Calculated properties

SnH₂F₂ [C2/c]; r²SCAN+D3(BJ) (remark: doubtful); CBM effective mass: 0.88 m_0
Rb₂SiH₆ [Fm3̄m]; TASK; harmonic mean of the directional hole effective masses: 1.942 m_0
Co₄Ta₃Ge₂Si₂ [Immm]; PBEsol (remark: without LO-TO splitting); maximum zone-center phonon frequency (no LO-TO splitting): 460 cm⁻¹
ZnLaCsF₆ [P312]; PBEsol (remark: without LO-TO splitting); maximum zone-center phonon frequency (no LO-TO splitting): 431 cm⁻¹
Hf3ZrO8 [Pmmm]; LAK (remark: doubtful: it includes the strain energy of another functional's geometry); ΔE_f: -3.82 eV/atom
Sn₄GaCu₃Sr₂ [P4̄m2]; r2SCAN; volumetric mass density: 6.647 g/cm³; average nearest-neighbour interatomic distance: 2.803 Å; cell parameter a: 4.506 Å; c: 11.20 Å; average Cu-site bond length (first coordination sphere): 2.690 Å
Al₄PdAg₃Mg₂ [P1], [100] axis strained uniaxially by +0.8%; r2SCAN; average volume per atom: 17.1 Å^3/atom
L12 Ni₃Ge, keeping the Mn₃Ge lattice; PBEsol; average nearest-neighbour interatomic distance: 2.541 Å; average nearest-neighbor distance at the 12-coordinate Ni site: 2.541 Å
Zn₂BeMg₂Te₅ [I4̄m2]; PET-OMAD-S (machine-learned potential); average volume per atom: 28.7 Å^3/atom
PtS [P4₂/m], sheared by +2.25% between the [100] and [001] axes; PBEsol (remark: doubtful: the gap is so narrow that the bands may be inverted); harmonic mean of the directional hole effective masses: 0.622 m_0
In₁₃C₂ [R3̄m]; PET-OMat-S (machine-learned potential); average volume per atom: 29.8 Å^3/atom
P4N6O [Pnnm]; PBEsol; average volume per atom: 13.2 Å^3/atom